First-principles data

1. In₂Pd₂Co₂TiHf (P4mm), 1 + 1 superlattice: PET-OMat-S (machine-learned potential) Debye temperature from elastic wave velocities 273.5 K
2. WFeP₂ (P6₃/mmc): DFT-PBEsol V/N 13 Å^3/atom